Ni2SiGe (Pmc21), (010) surface, 17.3 Å film by RPBE → computed electronic band gap 0.0 eV
HgI2-type zinc chloride, nanosheet, 1-layer slab by PBE+D3 → ionization potential (IP) 7.7 eV